First-principles data

[r2SCAN] hexagonal Ta2PtAl3 [No. 194]: RMS Fermi velocity vF,rms = 4.46 10⁵ m/s, a-axis plasma energy ħω_p = 2.51 eV, plasma frequency ωp along b = 2.51 eV, ωp,c = 3.90 eV